Computed values

[r2SCAN+rVV10] (2×1)-reconstructed diamond(100) surface, each dimer carbon bonded to a single H, etch step (*C)2(*CH)CH + HF(g) → (*C)2CHF + *CH2 (HF breaking the C-C dimer bond), A_cell = 1.01 nm² (remark: charges from the smooth valence density): Bader charge on the reacting F in the TS = -0.76 e, Bader charge on the reacting H in the TS = 0.18 e
[r2SCAN+rVV10] surface-fluorinated wurtzite ZnO(10-10), θ(F) = 11.9 nm⁻², ligand transfer F* + Si(CH3)3(OCH3) → OCH3* + SiF(CH3)3, which hands OCH3 to a top Zn atom (originally bonded to 4 F and 1 O), 1.34 nm² slab cell (remark: the surface is metastable, as it has a lower form): Bader charge on the reacting F atom in the transition state = -0.85 e, Bader charge on the reacting Si atom in the transition state = 3.01 e, Bader charge on the reacting O atom in the transition state = -1.27 e